Simulation summary

a Si vacancy with added 4 H near the interface of pseudomorphic Si0.75Ge0.25 on Si(001), 3.4 Å into the Si0.75Ge0.25 from interface 1
functional: r²SCAN
remark: one site in one model; a nearby site is lower; a lower state of another sort isn't counted; not checked against measurements
binding energy (positive if bound) relative to 4 separate atoms of interstitial H 8.3 Å into the Si0.75Ge0.25 (Fermi level at the VBM of Si0.75Ge0.25): 7.76 eV

a Si vacancy with added 4 H near the interface of SiO2 on Si0.75Ge0.25(001) strained to Si, 3.5 Å into the Si0.75Ge0.25 from interface 1
functional: r²SCAN
remark: one site in one model; a nearby site is lower; a lower state of another sort isn't counted; not checked against measurements
binding energy (positive if bound) relative to 4 separate atoms of interstitial H 8.3 Å into the Si0.75Ge0.25 (Fermi level at the CBM of Si0.75Ge0.25): 7.22 eV